DFT results

compound  space group  case  method  formation energy [eV]
Pb2Sn4S3Se3  Pm  neutral Se vacancy (site 3 of 3), 24-atom cell, from the pure elements  PET-OMat-S (machine-learned potential)  2.12